formula	case	theory	remark	result
gas-phase dissociative electron attachment e⁻ + MeNHNH2 → CH3NNH2⁻ + H	parent molecule: methylhydrazine	CCSD(T)//ωB97X-D3(BJ)	not checked against measurements	thermodynamic threshold (T = 0 K) 3.40 eV
gas-phase reaction B(vinyl)3 → BH(vinyl)2 + C2H2	-	CCSD(T)//PBE0-D3(BJ)	not checked against measurements	ΔH‡ (298 K), one step 205.4 kJ mol⁻¹